[SCAN+rVV10] hexagonal Sb₂Te: near-Fermi-level density of states (DOS, window half-width ≈ 0.4 eV) = 0.232 states/eV per atom
[DFT (r2SCAN)] Sc2RuPd (P4/mmm), Nb substituting for Sc, 1 in 16: near-Fermi-level density of states (DOS, window half-width ≈ 0.4 eV) = 0.405 states/eV per atom